HSE06 run on RhIr4 (No. 87) finished: mean density of states in a window of roughly ±0.2 eV centred on EF = 0.808 states/eV per atom
PBEsol run on Al3AgNi (No. 160) finished: mean density of states in a window of roughly ±0.2 eV centred on EF = 0.455 states/eV per atom, Voigt–Reuss–Hill shear modulus = 42.36 GPa, VRH Young's modulus = 112.4 GPa, C11 = 153.1 GPa, C12 = 77.56 GPa, C13 = 85.34 GPa
PBEsol run on TaBa2S2Se2 (No. 139), (1 0 0) facet, 7.2 Å thick film finished: mean density of states in a window of roughly ±0.2 eV centred on EF = 0.465 states/eV per atom
r2SCAN run on AlRu3Ta2 (No. 123) finished: mean density of states in a window of roughly ±0.2 eV centred on EF = 0.761 states/eV per atom